First-principles data

## CaTi2O4-type ferrosoferric oxide, start: HSE06
DFT (HSE06) results
energy gap Eg of the HSE06 starting point for one-shot GW: 1.61 eV

## triclinic Mg8V5O16 (P1)
DFT-r2SCAN results
modulus of rigidity (G): 90 GPa
Young's modulus (Y): 228 GPa

## orthorhombic BaCu5As3 (010) surface (Cmcm)
DFT-r2SCAN results
surface energy γ: 0.60 J/m2

## rhombohedral potassium metaantimonate (R-3)
diffusion Monte Carlo on cohesion (with LDA's fixed nodes, against r2SCAN+rVV10) results
ΔE_coh (DMC − DFT): -0.06 eV/atom

## ε-tantalum mononitride (P-62m)
DFT-r2SCAN results
formation enthalpy: -1.36 eV/atom
expt.: TaN (hexagonal): formation enthalpy -251 kJ/mol, or -1.3 eV/atom (298 K)

## orthorhombic lanthanum yttrium oxide (Ibca)
G₀W₀@r2SCAN results
calculated Eg,dir − Eg (G0W0, no excitonic effects): 0.00 eV

## orthorhombic Ca2Pd4Ge3 (011) surface (Cmce)
DFT-r2SCAN results
WF: 3.72 eV

## tetragonal Li2MgGeTe4 (I-4)
DFT-r2SCAN results
magnetic moment: 0.00 Bohr magnetons per atom

## MnGe2Se4 (Pnma)
r2SCANh results
calculated Eg (direct): 1.73 eV
mass density: 4.74 g/cm³
signed distance to the hull of all other phases (positive above): 45 meV per atom

## orthorhombic germanium monosulfide (Cmcm)
DFT-HSE06 results
calculated band gap: 0.83 eV
expt.: GeS (Pnma): band gap 1.65 eV

## Ba3Ir2O9 (R-3c)
DFT-r2SCAN results
maximum local moment m_max: 0.95 μB
Js: 0.00 T
energy by which FM order is favored over the best competing order: -80 meV per magnetic atom

## orthorhombic Cu2SiS3 (Cmc2_1)
DFT-HSE06 results
calculated band gap: 2.39 eV
expt.: Cu2SiS3 (phase not stated): band gap 2.56 eV